First-principles data

formula  space group  case  theory  density of states within about 0.4 eV of the Fermi level [states/eV per atom]
LaIr2GeP  Cmme  Pb dopant on a Ge site (PbGe), sublattice concentration 1/6  r2SCAN+rVV10+SOC  0.502